## bare (111)-oriented iridium surface, surface Ir atom (bonded to 9 Ir, and to O of the adsorbate; level with the adsorbate-free surface's top heavy atom; one of 2 alike) beside intact adsorbed hexafluoroacetylacetone (enol), surface coverage 0.98 nm⁻²
r²SCAN ΔSCF on r²SCAN+rVV10 geometries results
remark: its lab check passed, but had no case like this
Fermi-referenced Ir 4f7/2 XPS binding energy calibrated to a single measured peak: 60.45 eV
Ir 4f7/2 BE shift from the substrate signal: -0.36 eV
initial-state Ir 4f7/2 chemical shift referenced to the substrate signal: -0.34 eV
Ir 4f7/2 core-level shift from the substrate line (final-state part only): -0.02 eV